r2SCAN-D4/SMD//B3LYP-D4 with no outer waters and a literature proton hydration energy predicts that the aqueous half-reaction [RuO(H2O)5]²⁺ + e⁻ ⇌ [Ru(OH)2(H2O)4]⁺ (remark: the same calculation in ωB97M-V/SMD missed its lab check; the method's mean absolute error on like measurements is 0.26 V) has a standard half-cell reduction potential versus SHE of 0.73 V.
ωB97X-D3(BJ) predicts that gaseous TaEtCl4⁻ (doublet, anion of: tetrachloro(ethyl)tantalum) has a centre-to-ligand Ta–C distance of 2.147 Å, a shortest center-to-ligand Ta-Cl distance of 2.347 Å, a maximum centre-to-ligand Ta–Cl distance of 2.419 Å, a θ_min(C–Ta–Cl) of 89 degrees, a max. bond angle C-Ta-Cl of 119 degrees and a θ_min(Cl–Ta–Cl) of 90 degrees.
RPBE-D3//r2SCAN+rVV10 predicts that HNEtMe adsorbed on amorphous SiO2 with 4.1 OH per nm² (coverage 0.69 per nm², reacted: C3H10N (with H from the surface, unbound)) (remark: the same calculation in r2SCAN+rVV10 missed its lab check; one small patch, and a learned potential made the glass; the surface is metastable, as it has a lower form; other products may be lower) has a reactive adsorption energy from the gas (negative if exothermic) of -1.16 eV.
PBE0-D3(BJ)//ωB97X-D3(BJ) gives the gas-phase dissociative ionization e⁻ + guan → CH3CHNC(N(CH3)2)NCH(CH3)2⁺ + CH3 + 2 e⁻ (parent molecule: the neutral radical of the N,N'-diisopropyl-2-dimethylamidoguanidinato ligand) (remark: not checked against measurements) a reaction threshold energy from thermochemistry at 0 K of 8.10 eV.
DFT (r2SCAN) gives an O atom (bonded to 4 Zn at 1.94 to 2.01 Å) in amorphous In-Zn oxide (In:Zn = 1:5) (defect-free, quenched sample 2) (remark: such values missed their lab check; a learned potential made the glass) a C_Q (e²qQ/h) of ¹⁷O of 1.55 MHz and an EFG asymmetry parameter η of 0.85.
r2SCAN+rVV10 predicts that the reaction Ga* + 3 F* + 2 HNMe2(g) → Ga vacancy + GaF(NMe2)2(g) + 2 HF(g) at a top Ga atom (originally bonded to 3 F and 2 O) on fluorinated β-Ga2O3(010), with 11.6 F per nm² (1.37 nm² cell) (remark: this method missed its lab check on which materials etch; the surface is metastable, as it has a lower form) has an overall reaction energy per removed atom of 5.74 eV.
optB88-vdW//r2SCAN+rVV10 predicts that the reaction O-H* + Ru(dmpd)2 → O-Ru(dmpd)* + Hdmpd (Ru(dmpd)2 = bis(2,4-dimethylpentadienyl)ruthenium) on amorphous TiO2 with 4.1 OH per nm² (1.46 nm² cell) (remark: r2SCAN+rVV10 missed its lab check on barriers; one patch of a glass that a learned potential made) has an E_a from the adsorbed state of 0.55 eV and a ΔE‡ relative to the separated reactants of -0.93 eV.
rev-vdW-DF2 gives a 5-layer stack of MoS2 in AbA BaB AbA BaB AbA stacking (sites lettered from the bottom, anions in capitals) (remark: not checked against measurements) a valence-band maximum (VBM) vs. vacuum above the slab of -5.553 eV and a CBM energy referenced to the top-surface vacuum level of -4.613 eV.
optB88-vdW//rev-vdW-DF2 gives the surface reaction CCHCHCHCO_ads → CHCHCHC_ads + CO_ads over Rh(211) (remark: the same calculation in rev-vdW-DF2 missed its lab check) a forward activation barrier from the adsorbed reactant of 0.74 eV.
HSE06 on r2SCAN geometries predicts that an O atom (bonded to 1 In and 3 Zn at 1.85 to 2.20 Å) in a-InGaZnO (In:Ga:Zn = 1:1:4) (no defects, quench #2) (remark: such values missed their lab check; a learned potential made the glass) has a C_Q (e²qQ/h) of ¹⁷O of 1.90 MHz.
rev-vdW-DF2 predicts that the band of the skeletal bend at CH bonded to two C and Hf (mixed with the bend of CH bonded to two C and Hf; 2 modes per cell) at the reacting site after the step N-H* + Hf(MeCp)2Me(OMe) → N-Hf(MeCp)2(OMe)* + CH4 on β-Si₃N₄(0001) with NH₂ and NH coverages of 6.0 and 6.0 nm⁻² (computational cell 1.5 nm² in area) (remark: such values missed their lab check in r2SCAN+rVV10; the product may have lower forms) has an ω_harm (intensity-weighted mean) of 842 1/cm.
ωB97X-D3(BJ) gives the gas-phase ligand exchange Cu(acac)2 + AlCl3 → Cu(acac)Cl + Al(acac)Cl2 (acac: acetylacetonate) a Cu-Cl distance (new bond, first product) of 2.11 Å, a BO_Mayer(Cu–Cl) of the new bond in product 1 of 1.03, a Hirshfeld charge q(Cu) in the first product of 0.61 e, a newly formed Al–O bond distance in product 2 of 1.80 Å, a Mayer bond order (MBO) of the newly formed Al–O bond in the second product of 1.56 and a Hirshfeld charge of the aluminum atom in the second product of 0.47 e.
HSE06 on r2SCAN+rVV10 geometries predicts that a freestanding ZrO₂ membrane with (001) faces and 6 cation layers, derived from the polar oIII polymorph (Pca2_1) (polar along c, each face carrying 1 H₂O per 27 Å² cell, with 1 H⁺ fewer on the positive face and 1 more on the negative face) (remark: not checked against measurements) has a surface energy σ (mean of both faces, relative to the crystal and free H2O at 0 K) of 0.68 J/m^2, an E_rel w.r.t. monoclinic P21/c bulk and H₂O(g) at 0 K of 251.2 meV per cation and an energy of the parent bulk crystal relative to the bulk monoclinic (P21/c) phase of 62.7 meV per cation.
one-shot HSE06 on r2SCAN+rVV10 orbitals and geometries predicts that a free-standing (101) film of 8 cation layers cut from polar orthorhombic (Pca21) Hf0.5Zr0.5O2 (polar axis c, Hf and Zr in alternate planes, with 1 × (OH⁻ added on the positive face and H⁺ added on the negative face) per 37 Å² cell) (remark: not checked against measurements) has a surface energy σ (mean of both faces, relative to the crystal and free H2O at 0 K) of 1.20 J/m^2, an E_rel w.r.t. monoclinic P21/c bulk and H₂O(g) at 0 K of 410.1 meV per cation, an energy of the parent bulk crystal relative to the bulk monoclinic (P21/c) phase of 66.1 meV per cation and a ΔE_rxn per pair of charges added to the faces (clean-slab reference, H₂O consumed, exothermic if negative) of -2.780 eV.
scalar-relativistic MP2 predicts that a pair of neutral Rb and Tc atoms in vacuum (lowest-energy state found, with respect to the isolated atoms) (remark: not checked against measurements) has an interaction potential at an internuclear distance of 0.45 Å of 3323.4 eV, an interaction potential at an internuclear distance of 0.5 Å of 2368.1 eV, an interaction potential at an internuclear distance of 0.6 Å of 1299.6 eV, an interaction potential at an internuclear distance of 0.7 Å of 777.9 eV, an interaction potential at an internuclear distance of 0.8 Å of 486.3 eV and an interaction potential at an internuclear distance of 0.9 Å of 307.1 eV.
r2SCAN+rVV10 gives a short-circuited Ru(0001)/wurtzite ZnO(0001)/Ru(0001) capacitor (8 cation planes thick, hcp Ru strained to fit the film, abrupt single-domain model) (remark: not checked against measurements; carriers spilled into the film in r2SCAN+rVV10, so barriers and fields reflect a pinned band edge, not the interface) a zero-field OOP polarization of the mid-film geometry (layered-hexagonal ref.) of 87.8 μC cm⁻² and a D at the film center of 90.4 μC cm⁻².
DLPNO-CCSD(T)/CBS//B3LYP-D4 plus ωB97M-V/SMD solvation gives the aqueous cleavage of the Si-N bond of Si(NH2)3-NHBH2 (a cluster model of SiBN) by HF (3 further explicit waters, etchant at 1 mol/L, associative path) (remark: this method missed its lab check) a G(reactant complex) − G(separated reactants) at 25 °C of 9.6 kJ/mol, a ΔG of TS1 for Si-F bond formation at 25 °C with respect to the separate reactants of 11.9 kJ/mol, a Gibbs free energy of the first intermediate (adduct) relative to the separated reactants at 25 °C of -45.9 kJ/mol, a G_rel of TS2 (Si–O forming, 2 × H transfer, 25 °C, zero at isolated reactants) of 35.9 kJ/mol, a ΔG(IM2) relative to isolated reactants (adduct, T = 25 °C) of -56.8 kJ/mol and a Gibbs free energy of the third transition state (Si–N cleavage with 2 H transfers) relative to the separated reactants at 25 °C of 42.5 kJ/mol.
RPBE//rev-vdW-DF2 gives adsorbed WOI₂ on Si-terminated tetragonal WSi₂(112) (remark: the same calculation in rev-vdW-DF2 missed its lab check; the surface itself rearranges; some starts fell apart, so it may be short-lived) an adsorption energy (negative values indicate binding) of -3.03 eV and a formation energy ΔE_f with respect to solid tungsten and gaseous HI, H₂O and H₂ of -2.02 eV.
r2SCAN+rVV10 predicts that the removal of one surface atom as HfBr4(g) on hydroxylated m-HfO₂ (001) surface, bridging OH density 7.6 nm⁻², following replacement of 7.6 OH nm⁻² by Br (periodic surface cell, 1.05 nm² in area) (remark: not checked against measurements; an upper bound) has an E_removal (easiest site found, any ligands from the surface) of 2.76 eV.
ωB97X-D3(BJ) predicts that gaseous LaS⁻ (singlet, anion of: lanthanum monosulfide) has a ZPE correction of 0.028 eV and a harmonic frequency of 451 1/cm.
PBEsol ΔSCF on r2SCAN+rVV10 geometries predicts that a surface Co atom (bonded to 9 Co, and to I of the adsorbate; 0.1 Å above the adsorbate-free surface's top heavy atom; one of 3 alike) beside reacted EtI (split into C2H5 (on Co) and I (on Co)) on adsorbate-free Co(0001) (coverage 1.19 × 10¹⁴ cm⁻²) (remark: its lab check passed, but had no case like this; other products may be lower; about the mean of a spin-split line) has a Co 2p3/2 binding energy shift relative to the substrate peak of -0.20 eV.
r2SCAN with HSE06 band edges gives K on the Si site (KSi) in 3C-silicon carbide (at the chemical-potential limit giving the lowest formation energy, Δμ(K) = 0 eV, Δμ(Si) = -0.53 eV (elemental references)) (remark: not converged with the cell's size; not checked against measurements) an energy of formation for net charge +1 with the electron chemical potential at the VBM of 7.70 eV, an energy of formation for net charge 0 with the electron chemical potential at the VBM of 9.20 eV, an energy of formation for net charge -1 with the electron chemical potential at the VBM of 11.24 eV, an energy of formation for net charge -2 with the electron chemical potential at the VBM of 13.84 eV and a formation energy (E_F = E_g/2) of 8.81 eV.
HSE06-D3(BJ)//r2SCAN+rVV10 predicts that the reaction HfI* + F* + HI(g) → HfI2* + HF(g) at a top Hf atom (originally bonded to 6 F) on HfF₄ (100) (periodic surface cell, 1.52 nm² in area) (remark: not checked against measurements; a state may be metastable) has a reaction energy of the ligand uptake step of 0.30 eV.
PBE0-D3(BJ)/SMD//B3LYP-D4 gives the cleavage of the Si–O bond in the Hf silicate model cluster Si(OH)₃-OHf(OH)₃ by aqueous OH⁻ (plus 3 explicit H2O, etchant conc. 1 M, proceeding associatively) (remark: this method missed its lab check; the metal has fewer neighbors than in many solids, so may react far more easily than its film; the metal may hold too few waters; forms with a further bridge, which can be much lower, were left out) a ΔG‡(25 °C, largest rise from reactants or any earlier minimum) of 84.8 kJ/mol and a log10 k (Eyring, per bond, k in s⁻¹, 25 °C, 1 M etchant) of -2.1.
optB88-vdW//rev-vdW-DF2 predicts that Ni(CH₃NC(CH₃)NCH₂)(Me-amd)_ad → Ni(Me-amd)_ad + CH₃NC(CH₃)NCH₂_ad on a NiSi(111) slab with a mixed Ni/Si top layer (Me-amd: N,N'-dimethylacetamidinate) (remark: this method puts whole depositions too far uphill) has a reaction energy for separately adsorbed reactants and products of -0.28 eV.
RPBE//rev-vdW-DF2 predicts that the elementary step CoCl₂* + SiCl₃* → CoCl* + SiCl₄* on Co/Si-terminated CoSi(100) (remark: this method puts whole depositions too far uphill) has a reaction energy for separately adsorbed reactants and products of 1.27 eV.
r2SCAN+rVV10 gives a freestanding MgO thin film with (100) surfaces and 8 cation layers derived from the Fm-3m rocksalt structure (2×2 slab, +1 O (as peroxide) per surface per 35 Å² cell) (remark: not checked against measurements; rough) a ΔE(S→T) of 3.9 eV.
B2GP-PLYP-D3(BJ)//ωB97X-D3(BJ) predicts that the formation of the MoOCl⁺/OH⁻ ion pair in electron collisions with free MoOCl(OH) molecules (remark: not checked against measurements) has a reaction threshold energy from thermochemistry at 0 K of 11.07 eV.
ωB97X-D3(BJ) predicts that gaseous In(allyl)Me (name: (allyl)(methyl)indium) has a ZPE correction of 2.838 eV.
DFT-PBEsol predicts that the Σ9 (221)[1-10] symmetric tilt grain boundary in diamond-cubic C (remark: not checked against measurements) has a grain-boundary energy, γ_GB of 1.235 J/m^2.
B3LYP-D4/C-PCM with no outer waters gives aqueous-phase [Cr(HO₂)₂(OH)(H₂O)₃] (octahedral, quartet, ligand bound by 2 O, protonated at O ×2; ligand, in any protonation state: peroxide) a highest ν_harm of 3817 1/cm.
transition-state theory on r2SCAN+rVV10 gives the reaction RuCpEt(CO)2 → Ru(C5H5)Et(CO)* + CO (RuCpEt(CO)2 = dicarbonyl(cyclopentadienyl)(ethyl)ruthenium) on OH-terminated amorphous Al₂O₃ (7.2 OH nm⁻²) (1.11 nm² slab cell, gas phase at 10 Pa) (remark: this method missed its lab check on sticking probabilities; includes a surface proton's move; one patch of a glass that a learned potential made; the slab has a lower form; with estimated vibrations) a log10 of the prefactor of the reaction from the adsorbed state in s⁻¹ at 250 °C of 12.7 and a log10 of the surface reaction rate constant relative to the adsorbed state, k in s⁻¹, T = 250 °C of -7.8.